DFT results

DFT-r2SCAN gives NaLa₂Ta₃O₁₁ [Pn-3] (along: 1 0 0) an ideal strength in ⟨100⟩ tension of 23.1 GPa and an ε at σ_max in tension of 20 %.
DFT-r2SCAN gives Cu₂Be [Fd-3m] (along: 1 0 0) an ideal strength in ⟨100⟩ tension of 17.0 GPa and an ε at σ_max in tension of 14 %.
DFT-r2SCAN gives NaLa₂Os₃O₁₁ [Pn-3] (along: 1 0 0) an ideal strength in ⟨100⟩ tension of 23.4 GPa and an ε at σ_max in tension of 17 %.
DFT-r2SCAN gives ZnMo₆N₆ [Fm-3m] (along: 1 0 0) an ideal strength in ⟨100⟩ tension of 35.3 GPa and an ε at σ_max in tension of 16 %.
DFT-r2SCAN gives cubic potassium metatantalate (along: 1 0 0) an ideal strength in ⟨100⟩ tension of 33.7 GPa and an ε at σ_max in tension of 24 %.